Within transition-state theory on optB88-vdW//r2SCAN+rVV10 (no better than guessing on published processes), the initial uptake of MoCl5 with no inhibitor on 2×1 reconstruction of Si(100) saturated with one H per dimer atom, compared against amorphous SiO<sub>2</sub> carrying 4.1 OH per nm² (at 10 Pa precursor) (remark: r2SCAN+rVV10 missed its lab check on sticking probabilities; first steps on ideal surfaces, not a film's selectivity; one patch of a glass that a learned potential made; the slab has a lower form; this approach missed its lab check on selectivity; uptake on SiO2 may be too low) is found to have an uptake-rate ratio of hydrogen-passivated silicon to SiO<sub>2</sub> at 250 °C (log10 scale) of -4.1, an uptake-rate ratio of hydrogen-passivated silicon to SiO<sub>2</sub> at 400 °C (log10 scale) of -3.7 and an uptake-rate ratio of hydrogen-passivated silicon to SiO<sub>2</sub> at 550 °C (log10 scale) of -3.0.